{"formula": "4H-SiC", "sg": "P63mc", "case": "Sc on Si's site next to a vacancy of Si, on the hexagonal site of Si and the quasi-cubic site of Si, net spin 3 μB at charge -2 and 2 μB at charge -3", "xc": "DD-r2SCAN", "remark": "the same atoms are lower as another defect; the spin is unsure; the pair isn't bound at some charges; from an extrapolated curve; such barriers missed their lab check, and real ones can be far lower", "classical capture barrier from the configuration-coordinate curves (electron capture at charge -2) [eV]": 0.05}